Relaxed structures from a DFT study of a free-standing 0.64 nm thick (010) film of Cu3Al (Pmmn); with the a axis shorter than b, 5 atomic layers, both faces Al/Cu-terminated

They can include metastable forms, forms that only their symmetry keeps from distorting, and reference structures, such as a clean host or a free molecule. Many lattices were held, and may come from another functional.

A film (3 Al and 7 Cu atoms), relaxed in PBEsol:
10
Lattice="4.1885 0 0 0 4.4724 0 0 0 20.1" pbc="T T F"
Al 0 1.533 7.504
Cu 2.094 2.939 7.561
Cu 2.094 0.719 8.69
Cu 0 3.763 8.711
Cu 0 1.469 10.05
Al 2.094 2.994 10.05
Cu 2.094 0.719 11.41
Cu 0 3.763 11.389
Cu 2.094 2.939 12.539
Al 0 1.533 12.596

A film (3 Al and 7 Cu atoms), relaxed in r2SCAN:
10
Lattice="4.1885 0 0 0 4.4724 0 0 0 20.1" pbc="T T F"
Al 0 1.526 7.496
Cu 2.094 2.933 7.541
Cu 2.094 0.728 8.681
Cu 0 3.757 8.704
Cu 0 1.475 10.05
Al 2.094 3.008 10.05
Cu 2.094 0.728 11.419
Cu 0 3.757 11.396
Al 0 1.526 12.604
Cu 2.094 2.933 12.559
